## SiO₂ glass of ordinary density modelled by the bond-switching method, reaction Si-O + HBr → Si-Br + H-O of one molecule with one Si-O bond, one typical bond, r = 1.6 Å, θ(Si–O–Si) = 147°, nearest neighbors of attacked Si: 4 O, of leaving O: 2 Si
PBE0-D3(BJ) on r²SCAN+rVV10 geometries results
remark: the glass is a bond-switching model; the highest of 3 saddles; the attacked bond doesn't fully break; a higher saddle may lie on the way
computed gap of the cell at Γ (at the transition state): 5.06 eV

## hydrogenated amorphous silicon carbonitride (a-SiCN:H, 21 at.% H, Si₄₆N₃₂C₂₆H₂₈ cell), reaction Si-N + H2 → Si-H + H-N of one molecule with one Si-N bond, representative scissile bond of 1.79 Å, attacked Si center 4-fold coordinated by N, departing N 3-fold by Si, angled 115° and 124° from that bond
PBE0-D3(BJ) on r²SCAN+rVV10 geometries results
remark: the glass is a bond-switching model; this glass's gap and easiest reactions may be those of defects
computed gap of the cell at Γ (before the molecule comes): 4.65 eV
computed gap of the cell at Γ (with the molecule beside it, before it reacts): 4.67 eV
computed gap of the cell at Γ (at the transition state): 4.67 eV
computed gap of the cell at Γ (in the product): 4.62 eV